DFT-HSE06 gives BAl3P2As2 (space group Cmm2) a ΔHf of -0.42 eV/atom.

SevenNet-l3i5 (machine-learned potential) predicts that BiCu2Ba2As (space group P-6m2) (at 1.5 GPa) has an atomic volume of 27.5 A^3/atom.

N12-SX predicts that C5H6N2O4 (space group P-1) (at 6 GPa) has a calculated band gap of 4.34 eV.

r²SCAN+D3(BJ) gives C16H4Cl4N4 (space group P-1) (biaxial ε∥ = +0.5%, (001) plane) a lattice parameter a of 5.782 Å, a b-axis length of 6.156 Å, a c-axis length of 10.31 Å, a crystallographic density Dx of 1.865 g/cc, a nearest-neighbor distance averaged over all atoms of 1.318 Å and a shortest N–X distance (X in the first shell) of 1.293 Å.

r²SCAN+rVV10 predicts that GaPt4Y4 (space group C2/m) has a ΔHf of -1.23 eV/atom.

DFT-HSE06 gives Cu2Ti (space group Cmcm) (-0.75% uniaxial strain parallel to [001]) an atomic volume of 13.2 A^3/atom.

DFT-PBEsol predicts that NbIrGa5 (space group P4/mmm) has an average DOS within approximately ±0.2 eV of the Fermi level of 0.482 states/eV per atom.

MACE-MPA-0 (machine-learned potential) predicts that Ga2GeTe (space group Pmn21) has a polycrystalline transverse sound velocity of 1.849 km/s and a Debye temperature from elastic constants of 204.4 K.